- Sr$_{2}$Pd$_{4}$As$_{2}$BiP (P4mm, #99): GGA-PBEsol DOS within ~0.4 eV of E$_{F}$ 0.453 states/eV per atom
- GeSiO$_{4}$ (Cmmm, #65), (010) face, 12.4 Å thick: DFT-LDA calculated lowest direct band-gap energy E$_{dir}$ 2.024 eV
- LiBeAs (P4/nmm), (100) surface, 7.5 Å film: GGA-PBEsol VBM depth below vacuum 4.17 eV
- ZrTiS$_{2}$ (P4mm, #99), (110) face, 7.4 Å thick: DFT-LDA electron work function 3.54 eV
- AuCuAl4 (Cmme), (110) surface, 11.0 Å film: DFT-LDA (remark: doubtful: it includes the strain energy of another functional's geometry) specific surface energy 1.09 J/m^2
- NiHfO$_{3}$ (R$\bar{3}$, #148): GGA-PBE calculated E$_{g}$ 1.35 eV
- Y$_{3}$Ti$_{3}$Al$_{2}$C$_{2}$ (Cmm2, #35), Zn atom occupying an Al lattice site (12-fold site), sublattice concentration 1/6: GGA-PBE length of lattice vector a 6.416 Å, lattice constant b 6.416 Å, lattice parameter c 9.117 Å, average distance from the impurity site to the 12 nearest atoms 3.156 Å, lattice volume change on a per-atom basis -0.047 %
- nickel germanide, (100)-oriented slab, roughly 8 Å in thickness, outermost Ge sites occupied by Al: r²SCAN electron work function 4.27 eV
- Ga2PAs (P-4m2), (100) surface, 13.7 Å film: HSE06@PBE VBM depth below vacuum 5.42 eV
- Li2AgCd (F-43m), (100) surface, 6.9 Å film: PET-OMAD-S (machine-learned potential) specific surface energy 0.74 J/m^2
- Sc$_{2}$AlN$_{3}$ (P$\bar{3}$m1, #164), neutral vacant Sc site (site 3 of 3), supercell size: 48 atoms: r2SCANh (remark: doubtful: the moment doesn't fit the electron count, so bands are partly filled on this k-mesh) calculated largest eigenvalue gap in the neighborhood of the Fermi level 1.411 eV, calculated occupied-unoccupied gap 0.000 eV, total magnetic moment per cell 1.5 μB, largest single-site spin moment (m$_{max}$) 0.191 μB
- CdZnO$_{2}$ (P$\bar{4}$m2, #115), neutral interstitial F, supercell size: 32 atoms: PBE+D3(BJ) total magnetic moment per cell 1 μB, largest single-site spin moment (m$_{max}$) 0.242 μB
- GdY$_{5}$ (Pm, #6): GGA-PBEsol calculated E$_{g}$ 0.00 eV
- YAl$_{2}$Ge$_{2}$ (P$\bar{3}$m1, #164), (11$\bar{2}$0) face, 8.5 Å thick: PET-OMat-S (machine-learned potential) specific surface energy 0.85 J/m^2
- In$_{4}$SbP$_{3}$ (P$\bar{4}$3m, #215), Ge atom occupying a Sb lattice site, sublattice concentration 1/4: GGA-PBE (remark: doubtful: it includes the strain energy of another functional's geometry) substitutional energy 0.73 eV
- scheelite-type KO$_{4}$I, (001) face, 6.5 Å thick: PBE0@PBE calculated E$_{g}$ 5.49 eV